[WOCl(OH)₂(H₂O)₂] dissolved in water, doublet state, octahedral geometry
functional: ωB97M-V/SMD//B3LYP-D4 with 12 explicit outer waters
total charge on the outer waters from IAO population analysis: 0.19 e

[FeF₂(H₂O)₄] dissolved in water, quintet complex with an octahedral structure
functional: ωB97M-V/SMD//B3LYP-D4 with 12 explicit outer waters
total charge on the outer waters from IAO population analysis: 0.08 e

aqueous [Cu(CN)₃]²⁻ ion, trigonal planar, singlet, ligand bound by 3 C; ligand, in any protonation state: cyanide
functional: ωB97M-V/SMD//B3LYP-D4 with 12 explicit outer waters
total charge on the outer waters from IAO population analysis: -0.38 e

[MoO₂F₃(H₂O)]⁻ in aqueous solution, octahedral coordination, spin singlet
functional: ωB97M-V/SMD//B3LYP-D4 with 12 explicit outer waters
total charge on the outer waters from IAO population analysis: -0.07 e

aqueous [Al(C6H6O7)(H2O)3]⁺, octahedral, singlet, ligand bound by 1 alcohol OH and 2 carboxyl O, protonated at carboxyl O and coordinated alcohol O; ligand, in any protonation state: citrate
functional: ωB97M-V/SMD//B3LYP-D4 with 12 explicit outer waters
total charge on the outer waters from IAO population analysis: 0.43 e

[Ta(H₂PO₄)₂(OH)₃(H₂O)] dissolved in water, octahedral, singlet, ligand bound by 2 phosphoryl O, protonated at phosphoryl O ×4; ligand, in any protonation state: phosphate
functional: ωB97M-V/SMD//B3LYP-D4 with 12 explicit outer waters
total charge on the outer waters from IAO population analysis: 0.33 e

[CuF(H₂O)₃] dissolved in water, tetrahedral, spin multiplicity 1
functional: ωB97M-V/SMD//B3LYP-D4 with 12 explicit outer waters
total charge on the outer waters from IAO population analysis: 0.06 e

dication [Ce(NH₂O)(H₂O)₆]²⁺ in water, dodecahedral, doublet, ligand bound by 1 O on N and 1 amine N; ligand, in any protonation state: hydroxylamine
functional: ωB97M-V/SMD//B3LYP-D4 with 12 explicit outer waters
total charge on the outer waters from IAO population analysis: 0.34 e

dication [Zn(C₂H₇NO)₂(H₂O)₂]²⁺ in water, octahedral, singlet, ligand bound by 2 alcohol OH and 2 amine N, protonated at coordinated alcohol O ×2; ligand, in any protonation state: ethanolamine
functional: ωB97M-V/SMD//B3LYP-D4 with 12 explicit outer waters
total charge on the outer waters from IAO population analysis: 0.30 e

aqueous [SiO(C₆H₄O₂)(OH)₂]²⁻ ion, tetrahedral, singlet, ligand bound by 1 phenolic O; ligand, in any protonation state: catecholate
functional: ωB97M-V/SMD//B3LYP-D4 with 12 explicit outer waters
total charge on the outer waters from IAO population analysis: -0.53 e

aqueous [Ta(C3H4O3)(OH)3(H2O)], octahedral, singlet, ligand bound by 1 alcohol O and 1 carboxyl O; ligand, in any protonation state: L-lactate
functional: ωB97M-V/SMD//B3LYP-D4 with 12 explicit outer waters
total charge on the outer waters from IAO population analysis: 0.09 e

aqueous [Ge(C2H3O2)(OH)4]⁻, trigonal bipyramidal, singlet, ligand bound by 1 carboxyl O; ligand, in any protonation state: acetate
functional: ωB97M-V/SMD//B3LYP-D4 with 12 explicit outer waters
total charge on the outer waters from IAO population analysis: -0.24 e